First-principles data

crystal & system & theory & remark & average effective coordination number (ECN) of germanium atoms & average Ge bond length [angstrom] & mean Ge Bader charge [e] & bond-vector change averaged over bonds far from the dopants [angstrom] \\
\hline
t-ZrO2 (101) slab in vacuum (P42/nmc, 6 cation layers) & indexed on a 3.6 × 3.6 × 5.2 Å cell, with 2 H2O taken up on each face, doped with 1 Ge for Zr per 45 Å² cell, dopants in the outermost cation layer & r2SCAN+rVV10 & not checked against measurements & 5.5 & 1.897 & 2.50 & 0.01 \\